Computed values

According to r²SCAN ΔSCF on r²SCAN+rVV10 geometries, a surface O atom (bonded to H and Si, and to Al of the adsorbate; 0.1 Å above the adsorbate-free surface's top heavy atom) beside intact adsorbed AlMe2(OiPr) on α-cristobalite SiO2(101) with 4.9 single silanols per nm² (coverage 0.61 per nm²) (remark: its lab check passed, but had no case like this) has a core-level O 1s binding energy (from the vacuum level of the adsorbate-free surface, calibrated to one measured line) of 539.93 eV, a core-level O 1s binding-energy shift (relative to the substrate's own line) of 1.96 eV, an initial-state part of the O 1s shift (relative to the substrate's own line) of 1.63 eV and a final-state (screening) part of the O 1s shift (relative to the substrate's own line) of 0.33 eV.